Calculated properties

Compound, Symmetry, System, Theory, Remark, Result
AlAs, F-43m, "in shear on (001) along [110], other stresses relaxed", r²SCAN, -, strain perpendicular to the slip plane at a shear strain of 1.4% 0.0 %; strain perpendicular to the slip plane at a shear strain of 3.5% 0.1 %; strain perpendicular to the slip plane at a shear strain of 7% 0.5 %; strain perpendicular to the slip plane at a shear strain of 10.5% 1.0 %; strain perpendicular to the slip plane at a shear strain of 14% 1.7 %; strain perpendicular to the slip plane at a shear strain of 17.5% 2.5 %
IrAl₃ intermetallic, P6₃/mmc, "Na3As-type structure, in shear on (0001) along [-12-10], other stresses relaxed", r²SCAN, -, strain perpendicular to the slip plane at a shear strain of 1.4% 0.0 %; strain perpendicular to the slip plane at a shear strain of 3.5% 0.0 %; strain perpendicular to the slip plane at a shear strain of 7% 0.0 %; strain perpendicular to the slip plane at a shear strain of 10.5% 0.0 %; strain perpendicular to the slip plane at a shear strain of 14% 0.0 %; strain perpendicular to the slip plane at a shear strain of 17.5% 0.0 %
GaP, F-43m, "in shear on (111) along [11-2], other stresses relaxed", r²SCAN, -, strain perpendicular to the slip plane at a shear strain of 1.4% 0.0 %; strain perpendicular to the slip plane at a shear strain of 3.5% 0.0 %; strain perpendicular to the slip plane at a shear strain of 7% 0.1 %; strain perpendicular to the slip plane at a shear strain of 10.5% 0.1 %; strain perpendicular to the slip plane at a shear strain of 14% 0.1 %; strain perpendicular to the slip plane at a shear strain of 17.5% 0.2 %
germanium, Fd3̄m, "ordered alloy with S substituting for 1 of 16 Ge atoms, neutral Ge15S cell of symmetry F-43m, in shear on (111) along [11-2], other stresses relaxed", r²SCAN, -, strain perpendicular to the slip plane at a shear strain of 1.4% 0.0 %; strain perpendicular to the slip plane at a shear strain of 3.5% 0.1 %; strain perpendicular to the slip plane at a shear strain of 7% 0.3 %; strain perpendicular to the slip plane at a shear strain of 10.5% 0.5 %; strain perpendicular to the slip plane at a shear strain of 14% 0.8 %; strain perpendicular to the slip plane at a shear strain of 17.5% 0.9 %
niobium nitride, Fm3̄m, "in biaxial tension in (110), equal strains in the plane, free along its normal", r²SCAN, "in r2SCAN the structure is unstable, or nearly so, even before it's strained", out-of-plane strain at 32% biaxial strain -15.5 %
titanium disilicide, Cmcm, "C49 structure, axes a < c < b, in shear on (010) along [001], other stresses relaxed", r²SCAN, -, strain perpendicular to the slip plane at a shear strain of 1.4% 0.0 %; strain perpendicular to the slip plane at a shear strain of 3.5% 0.1 %; strain perpendicular to the slip plane at a shear strain of 7% 0.5 %; strain perpendicular to the slip plane at a shear strain of 10.5% 1.1 %; strain perpendicular to the slip plane at a shear strain of 14% 2.0 %; strain perpendicular to the slip plane at a shear strain of 17.5% 2.9 %
nickel disilicide, Fm3̄m, "fluorite-type structure, in shear on (001) along [110], other stresses relaxed", r²SCAN, -, strain perpendicular to the slip plane at a shear strain of 1.4% 0.0 %; strain perpendicular to the slip plane at a shear strain of 3.5% 0.3 %; strain perpendicular to the slip plane at a shear strain of 7% 1.2 %; strain perpendicular to the slip plane at a shear strain of 10.5% 2.0 %; strain perpendicular to the slip plane at a shear strain of 14% 2.3 %; strain perpendicular to the slip plane at a shear strain of 17.5% 2.8 %
W5Si3, I4/mcm, "W5Si3-type structure, in shear on (010) along [001], other stresses relaxed", r²SCAN, -, strain perpendicular to the slip plane at a shear strain of 21% 1.5 %; strain perpendicular to the slip plane at a shear strain of 22.6% 1.7 %; strain perpendicular to the slip plane at a shear strain of 24.5% 2.0 %; strain perpendicular to the slip plane at a shear strain of 28% 2.5 %
cadmium selenide, P6₃mc, "wurtzite structure, in shear on (10-10) along [-12-10], other stresses relaxed", r²SCAN, -, strain perpendicular to the slip plane at a shear strain of 21% 2.5 %; strain perpendicular to the slip plane at a shear strain of 24.5% 3.0 %; strain perpendicular to the slip plane at a shear strain of 28% 3.4 %; strain perpendicular to the slip plane at a shear strain of 31.5% 3.7 %; strain perpendicular to the slip plane at a shear strain of 35% 3.9 %